Calculated properties

When Si2H6* dissociating to SiH3SiH2* + H* on Rh(111) at 2.5 Me-amd/nm² (1.57 nm² cell, Me-amd: N,N'-dimethylacetamidinate) is calculated with harmonic transition-state theory on rev-vdW-DF2 (remark: this method missed its lab check on clean surfaces' barriers; it may split as it lands; the saddle has no imaginary mode on a rigid slab; the saddle is mainly another motion than the bond's breaking; further bonds break past the saddle), the log10(k_f/s⁻¹) at 200 °C is 9.3, the log10(k_f/s⁻¹) at 300 °C is 9.7 and the log10(k_f/s⁻¹) at 400 °C is 10.0.